DFT results

Compound & Symmetry & Case & Theory & Remark & Result & experimental value \\
\hline
Ga4PAsSb2 & P1 & +2.25% uniaxial strain along [100], other dimensions held & PBEsol & - & calculated band gap 0.00 eV & - \\
Ge$_5$Sn$_3$ & P3m1 & - & RPBE & doubtful: it includes the strain energy of another functional's geometry & formation energy 0.05 eV/atom & - \\
In$_2$GaAl$_3$N$_6$ & Cm & (001) plane strained biaxially by -3.6%, remaining dimensions unchanged & PBE+D4 & - & mean electron effective mass 0.23 m_e & - \\
Rb$_2$Na$_2$Se$_3$S$_3$ & Cm & - & PBE & - & volume 29.4 Å³/atom & - \\
MoCoAl$_{10}$ & R$\bar{3}$ & (0001) plane strained biaxially by +2.4%, remaining dimensions unchanged & EAM (force field) & doubtful: it relaxed to a cell whose proportions differ from the given one's by over 8% & energy relative to the unstrained cell 10.62 meV/atom; mean in-plane stress, positive in tension 4.005 GPa & - \\
HfS & P6$_3$mc & - & PBEsol & doubtful: it includes the strain energy of another functional's geometry & energy relative to the P-6m2 structure 577.4 meV/atom & - \\
TiWRu2 & P4/mmm & - & r2SCAN & - & formation energy -0.29 eV/atom & - \\
GaAlO$_3$ & Pmn2$_1$ & biaxially strained by -1% in the (001) plane & PBEsol & - & volume 13.9 Å³/atom & - \\
MoCu & R$\bar{3}$m & in the unit cell of NbCu & PBEsol & - & density of states within about 0.2 eV of the Fermi level 0.814 states/eV per atom; mean Fermi velocity 5.286 10⁵ m/s & - \\
Pt3NiGe2Si2 & Pm & +2.4% biaxial strain in the (001) plane & PBE & - & volume 15.7 Å³/atom & - \\
Pt$_2$STe & - & two-dimensional structure, ε = +1% along the shortest lattice translation, zero transverse strain & LDA & doubtful & work function 4.82 eV & - \\
ZrNbCN & P4/mmm & +2.4% biaxial strain in the (001) plane & PBEsol & - & strain normal to the (001) plane -0.760 % & - \\
CsLiTa$_2$O$_6$ & Fm$\bar{3}$m & at a pressure of 2.5 GPa & PBEsol & - & calculated smallest direct gap 2.130 eV & - \\
ErCuNiSi$_2$ & I$\bar{4}$m2 & - & MACE-MPA-0 (machine-learned potential) & - & lowest optical phonon at the zone centre (negative if imaginary) 120.0 cm⁻¹ & - \\
Al$_5$PAs$_2$Sb$_2$ & Cm & - & PET-MAD-S 1.6 (machine-learned potential) & - & shear modulus (Hill average) 35.66 GPa; Young's modulus (Hill average) 89.71 GPa & - \\
SnTe & - & two-dimensional structure, +1.5% in-plane uniaxial strain perpendicular to the shortest lattice vector & HSE06@PBE & doubtful: the k-points may have missed a band edge, or a crossing of bands & calculated smallest direct gap 0.929 eV & - \\
Ge$_5$Si$_3$ & P3m1 & - & GFN1-xTB (tight binding) & - & volume 23.4 Å³/atom & - \\
TiSiO$_4$ & Cmmm & (001) plane strained biaxially by +1%, remaining dimensions unchanged & r2SCAN & - & mean electron effective mass 0.90 m_e & - \\
Ta$_4$NbCr$_3$C$_4$ & Pm & +1.8% [001]/[010] shear strain & PBEsol & - & density of states within about 0.4 eV of the Fermi level 0.547 states/eV per atom; energy relative to the unstrained cell 2.098 meV/atom; shear stress 3.068 GPa & - \\
CuSnO2 & - & sheet, -1% uniaxial strain along a shortest lattice vector & PBE & doubtful & density of states within about 0.2 eV of the Fermi level 0.222 states/eV per atom & - \\
Pd$_2$Fe$_3$ & I4/mmm & - & SevenNet-0 (machine-learned potential) & - & volume 12.6 Å³/atom & - \\
Ti3MoSi4 & Pmmm & -1.5% biaxial strain in the (010) plane & PBEsol & - & density of states within about 0.2 eV of the Fermi level 0.608 states/eV per atom; mean in-plane stress, positive in tension -4.830 GPa & - \\
CaCu5-type LaCo$_5$ & - & - & PBEsol & - & density 8.631 g/cm³; mean distance to the nearest neighbour 2.503 Å; lattice constant a 4.944 Å; lattice constant c 3.940 Å; mean distance from the Co site to its first shell of neighbours 2.446 Å & density = 8 g/cm³ (CaCu5 type), a = 5.1, c = 3.968 Å (CaCu5 type) \\
A15 Nb3Pt & Pm-3n & -2% uniaxial strain along [110] & PBEsol & - & density of states within about 0.2 eV of the Fermi level 1.186 states/eV per atom; energy relative to the unstrained cell 4.742 meV/atom; uniaxial stress, positive in tension -4.391 GPa & - \\